Calculations on S on N's site next to a vacancy of N in wurtzite AlN (P63mc) (charge -1, spin 1/2, about C1 symmetry, nucleus: Al with 3 N at 1.94 to 1.97 Å, with the most spin) with PBEsol on HSE06 geometries (remark: the isotropic part lacks core polarization) yield an a$_{iso}$(²⁷Al) of 339 MHz and a ²⁷Al anisotropic hyperfine constant b (A∥ = a + 2b) of 16.2 MHz.

Calculations on Bi on Al's site in α-Al2O3 (R-3c) (charge -1, spin 1/2, about C3 symmetry, nucleus: Al with 6 O at 1.80 to 1.99 Å, 3.92 Å from the atom with the most spin, mean of 3 alike) with PBEsol on HSE06 geometries (remark: the isotropic part lacks core polarization) yield an a$_{iso}$(²⁷Al) of 4.82 MHz and a ²⁷Al anisotropic hyperfine constant b (A∥ = a + 2b) of 0.55 MHz.